Simulation summary

Task: estimate the WC result for CoCuIn [I4mm] (at 4 GPa).
Answer: calculated band gap 0.0 eV

Q: What does optPBE-vdW give for Mg4SeSTe2 [No. 39]?
A: The calculated band gap is 2.2 eV.